First-principles data

[PBEsol] CaV2O4 [I41/amd], Cr substituting for V, 1 in 8 (remark: doubtful: the moment doesn't fit the electron count, so bands are partly filled on this k-mesh): density of states within about 0.4 eV of the Fermi level = 0.706 states/eV per atom, spin polarisation near the Fermi level = -4.02 %, net spin moment of the cell = 1.137 μB, largest spin moment on one atom = 2.456 μB
[PBEsol] MgBeSn2P4 [I-4] (remark: doubtful): mean electron mass = 0.25 electron masses
[mTASK] MgB2F8 [C2/m], sheet, 1 layer: ionization potential = 11.40 eV
[r²SCAN+rVV10] Fe6Ga [R-3m], (0001) surface, 17.1 Å film: net moment = 2.25 μB per atom